DFT results

r2SCAN gives Ar at the Σ13 (431)[-111] symmetric tilt grain boundary in bcc Mo (substituting on the most compressed Mo site, one solute atom per 1.01 nm²) (remark: this method missed its lab check) a segregation energy from a substitutional site in bulk Mo (negative if bound) of -1.11 eV.